DFT results

* 4H-SiC, C-site Be, 4H polytype, charge -1, spin 1/2, on the quasi-cubic site of C, about Cs symmetry, nucleus: Si with 4 C at 1.86 to 1.90 Å, 4.81 Å from the atom with the most spin, mean of 2 alike: r²SCAN on HSE06 geometries (remark: the isotropic part lacks core polarization) isotropic ²⁹Si hyperfine coupling a -7.92 MHz, axial ²⁹Si hyperfine coupling b (A∥ = a + 2b) -1.04 MHz
* Si, Zn substitutional adjacent to Cr in an interstitial position, charge 0, spin 2, about Cs symmetry, nucleus: Si with 4 Si at 2.33 to 2.36 Å, 4.86 Å from the atom with the most spin, mean of 2 alike: DD-PBE0 on HSE06 geometries (remark: the isotropic part lacks core polarization) isotropic ²⁹Si hyperfine coupling a -7.26 MHz, axial ²⁹Si hyperfine coupling b (A∥ = a + 2b) -0.39 MHz